{"compound": "Ca2Ni2O7Si", "space_group": "P-421m", "method": "PBE+U", "magnetization M [μB/atom]": 0.00}
{"compound": "MnSb", "space_group": "P63/mmc", "method": "PBE", "magnetization M [μB/atom]": 1.45, "measured": "saturation moment per atom 1.76 μB (0 K)"}
{"compound": "FeCo2Pd", "space_group": "P4mm", "system": "+3.6% biaxial strain in the (110) plane", "method": "PBEsol", "magnetization M [μB/atom]": 1.63}
{"compound": "Cl3FeRb", "space_group": "P63/mmc", "system": "(0001) biaxial strain, ε = +2%", "method": "PBEsol", "magnetization M [μB/atom]": 0.80}
{"compound": "beta-MnO2", "space_group": "P42/mnm", "system": "(001) biaxial strain, ε = -1%", "method": "PBEsol", "magnetization M [μB/atom]": 0.00}
{"compound": "MnO8Pt3", "space_group": "C2/m", "system": "(001) biaxial strain, ε = -0.75%", "method": "PBE", "magnetization M [μB/atom]": 0.25}
{"compound": "CdMgMnO3", "space_group": "P3m1", "method": "PBEsol", "magnetization M [μB/atom]": 0.81}
{"compound": "Co7AuIn4", "space_group": "P2/m", "method": "LDA", "magnetization M [μB/atom]": 0.56}